First-principles data

Task: estimate the SCAN result for ZrSiC2 [P6_3mc].
Answer: hole effective mass mh* harmonically averaged over directions 0.733 m0